- C1b NiMnSb: BLYP P-wave velocity 4.52 km/s, shear-wave speed 2.38 km/s, Debye temperature 301 K; vs measured: Debye temperature 312 K (bulk value, inelastic neutron scattering)